When NbMn₂B₄ (space group Immm) is calculated with r²SCAN, the density is 6.58 g/cm^3, the energy above the convex hull of competing phases is -14 meV atom⁻¹, the cohesive energy is 5.98 eV/atom and the density of states at the Fermi level is 0.25 per eV per atom.

When CrSbS (space group P2₁3) is calculated with r²SCAN, the formation energy is -0.48 eV/atom.

We ran HSE on Cs2SiAs2 (space group Ibam) and found that its calculated electronic band gap is 1.78 eV.

We ran r²SCAN on Li₂PtBi (space group F4̄3m) and found that its magnetization M is 0.00 μB/atom.

We ran PBE0 on RaHfF₆ (space group R3̄) and found that its magnetization M is 0.00 μB/atom.

We ran r²SCAN on RbMnO₂ (space group P4̄) and found that its formation energy is -1.85 eV/atom.

When potassium auride oxide (K₃AuO) (space group Cmcm) is calculated with r²SCAN, the formation energy is -0.80 eV/atom.

When GeSi₂O₆ (space group P3₂) is calculated with r²SCAN, the magnetization M is 0.00 μB/atom.

We ran r²SCAN on CaCu₄Mn₃O₁₂ (space group Im3̄) and found that its magnetization M is 0.00 μB/atom.

We ran r²SCANh on RbFe2Cl6 (space group P-6m2) and found that its E_g (r2SCANh) is 1.19 eV and its minimum direct gap minus fundamental gap from r2SCANh is 0.06 eV.

When L11 NiCu is calculated with r²SCAN (remark: the magnetic order is undecided), the magnetization M is 0.00 μB/atom.

When YAc₂O₃I₃ (space group P2₁/m) (no spin) is calculated with r²SCAN+rVV10, the average volume per atom is 26.5 Å³ per atom.

When V₂OI₂ (space group I4/mmm) is calculated with r²SCAN+rVV10, the largest atom-resolved magnetic moment is 1.95 Bohr magnetons, the magnetization is 0.00 T and the E(lowest non-FM order) − E(FM) is -347.5 meV per magnetic atom.

When Gd₂Au (space group Pnma) is calculated with r²SCAN, the largest atom-resolved magnetic moment is 7.20 Bohr magnetons, the magnetization is 0.00 T, the magnitude of the spin polarization at the Fermi level is 0.0 % and the E(lowest non-FM order) − E(FM) is -27 meV per magnetic atom.

When RbTl₂ScF₆ (space group Fm3̄m) is calculated with r²SCAN+rVV10, the density is 5.66 g/cm^3, the energy above the convex hull of competing phases is 71 meV atom⁻¹ and the cohesive energy is 4.56 eV/atom.

When MgMn2Ti2O8 (space group P-1) is calculated with GGA-PBE, the largest atom-resolved magnetic moment is 3.12 Bohr magnetons, the magnetization is 0.00 T and the E(lowest non-FM order) − E(FM) is -21.5 meV per magnetic atom.

We ran r²SCAN+U on Mn₂CrO₆ (space group P1) and found that its formation energy is -1.89 eV/atom.

When CsMn₂F₆ (space group Imma) is calculated with r²SCAN+U, the spin polarisation of the current along its most favourable direction is 0.0 %, the maximal altermagnetic spin-splitting energy is 0.00 eV, the average AM spin splitting is 0.000 eV and the energy of the lowest non-altermagnetic order relative to the lowest altermagnetic order is -32.6 meV per magnetic atom.

We ran r²SCAN on Pt₂Sb (space group Cmc2₁) and found that its average volume per atom is 18.1 Å³ per atom.

When Cs2CuAuBr6 (space group I4/mmm) is calculated with r²SCAN+rVV10, the average volume per atom is 31.4 Å³ per atom.

When V₂TeSeI₂ (space group Imm2) is calculated with HSE, the calculated electronic band gap is 0.83 eV.

We ran r²SCAN on WReO₄ (space group P2₁) and found that its formation energy is -1.85 eV/atom.

We ran r²SCAN+U+rVV10 on tungsten trichloride (WCl₃) (space group Pm3̄m) and found that its largest atom-resolved magnetic moment is 1.88 Bohr magnetons, its magnetization is 0.00 T and its E(lowest non-FM order) − E(FM) is -181 meV per magnetic atom.

When Gd₂ZnGeO₆ (space group P2₁/c) is calculated with r²SCAN, the average volume per atom is 11.3 Å³ per atom.

We ran r²SCAN+rVV10 on Fe2RuCl6 (space group C2/m) and found that its calculated smallest direct bandgap minus fundamental bandgap of an isolated layer is 0.02 eV, its monolayer ionization potential is 5.38 eV, its ΔE_vac across an isolated layer is 0.00 eV, its calculated ΔE_g (free-standing 1L − bulk) is 0.00 eV and its 2D magnetization M_2D of a freestanding layer is 25.0 μB per nm².

When Pd(BF₄)F₃ (space group P2/c) is calculated with r²SCAN, the formation energy is -1.99 eV/atom.

We ran r²SCAN on TiGa (space group I4₁/amd) and found that its formation energy is -0.48 eV/atom.

We ran GGA-PBE on NaIn₂CrF₆ (space group Fm3̄m) and found that its magnetization M is 0.30 μB/atom.

We ran an independent-particle absorption spectrum (r²SCAN+U, shifted to HSE06's gap) on Ba₂Ni₃F₁₂ (space group P1̄) (gap: HSE06, wavelength: 589, thickness: 500) and found that its calculated energy of the absorption threshold above the fundamental gap is 0.08 eV, its abs. coeff. (589 nm) is 3.52 per μm, its maximum theoretical power conversion efficiency (PCE) of a solar absorber layer 500 nm thick is 21.4 %, its refractive index at 589 nm is 1.60 and its double refraction for 589 nm light is 0.157.

We ran r²SCAN on Be3Ga2B2S9 (space group Cc) and found that its density is 2.98 g/cm^3, its energy above the convex hull of competing phases is 40 meV atom⁻¹ and its cohesive energy is 4.34 eV/atom.

When SrLuCuTe3 (space group Cmcm) is calculated with r²SCAN, the calculated minimum direct energy gap is 1.16 eV.

When pyrochlore Eu₂Pt₂O₇ is calculated with r²SCAN+rVV10 (remark: the magnetic order is undecided), the largest atom-resolved magnetic moment is 5.93 Bohr magnetons, the magnetization is 1.03 T and the magnitude of the spin polarization at the Fermi level is 92 %.